First-principles data

With HSE06-D3(BJ)//r²SCAN+rVV10, we obtain for the reaction O-H* + Ru(tmm)(CO)3 → O-Ru(CO)3(tmm·H)* (Ru(tmm)(CO)3 = tricarbonyl(trimethylenemethane)ruthenium) at a full inhibitor layer of phenylphosphonic acid (bound by PhPO3H2 + OH* → PC6H6O3* + H2O; 3.4 per nm²) on a-SiO$_2$ with an OH site density of 4.1 sites/nm² (slab cell with a surface area of 1.45 nm²) (remark: not checked against measurements; a surface atom is drawn up, over an unknown barrier; from a constrained structure, not a true saddle; one patch of a glass that a learned potential made; the slab has a lower form) a TS energy relative to separated reactants of 4.45 eV, an activation barrier from the adsorbed state of 5.05 eV and a transition-state energy difference between the inhibited and uninhibited surfaces (inhibited − uninhibited, each at its best site) of 4.34 eV.